DFT results

We ran ωB97M-V/SMD//B3LYP-D4 on the Ge-Ge bond-breaking step in germanium etching by aqueous F⁻ (cluster model GeHF2-GeH3) (plus 3 explicit H2O, etchant conc. 1 M, proceeding associatively) (remark: this method missed its lab check) and found that its ΔE_el(TS4, H transfer) vs. separated reactants is 58.6 kJ mol⁻¹ and its electronic energy change from the isolated reactants to the product complex is -70.1 kJ mol⁻¹.